crystal  space group  theory  energy of formation [eV per atom]
NaPdGa  No. 129  r²SCAN+rVV10  -0.41
thorium diantimonide  No. 129  DFT-PBE  -0.78
BaHf(BO3)2  R-3c  DFT-r2SCAN  -3.21
Ba2Ca(BO3)2  No. 12  DFT-PBE  -2.85
Ac2AuSi  Amm2  DFT-r2SCAN  -0.75
cerium monosilicide  No. 63  DFT-PBE  -0.65
Pr2Co2B2Br  I4/mmm  DFT-r2SCAN  -0.74
LiTiBi  No. 129  r²SCAN+rVV10  -0.39
TlInCl6  No. 148  r²SCAN+rVV10  -1.15
Cs2SnBr2Cl4  No. 139  r²SCAN+rVV10  -1.74
RbAc2Ag5Sn  No. 187  DFT-r2SCAN  -0.30
SrNiC2  No. 38  DFT-r2SCAN  -0.19